DFT results

DFT (LDA) run on K3Ba6SbAs2O3 (space group C2/m) finished: mean electron effective mass = 0.12 m_e
rVV10 run on Mo3VSSe7 (space group No. 156) finished: formation energy = -0.65 eV/atom
DFT (r2SCAN) run on FePt5 (space group P4/mmm) finished: net magnetic moment = 0.85 μB/atom
PBEsol+DMFT run on IrMnSrAs2 (space group No. 22) finished: largest lasting moment of a d shell in the paramagnet = 2.454 μB, largest instantaneous moment of a d shell = 2.921 μB
DFT (r2SCAN) run on Sr3PSb (space group No. 59) finished: volume = 34.5 Å³/atom
BEEF-vdW run on CoIrHf6 (space group No. 139) (remark: doubtful: it includes the strain energy of another functional's geometry) finished: formation energy = -0.33 eV/atom
DFT (r2SCAN) run on Pd3RuGe2Si2 (space group No. 99), +1.5% biaxial (001) strain at constant perpendicular cell length finished: density of states within about 0.2 eV of the Fermi level = 0.188 states/eV per atom, spin polarisation near the Fermi level = 14.55 %, largest spin moment on one atom = 0.622 μB, energy relative to the unstrained cell = 6.640 meV/atom, mean in-plane stress, positive in tension = 4.824 GPa
DFT (PBEsol) run on AlB2-type plutonium diboride (space group No. 191), uniaxial strain ε = +2% along [0001] (remark: not the ground state) finished: mean transverse strain = -0.510 %